Calculated properties

With PET-OMat-S (machine-learned potential), we obtain for tetragonal Y2MgAl (P4/mmm) (remark: without LO-TO splitting) a highest Γ-point phonon frequency of 231 cm^-1.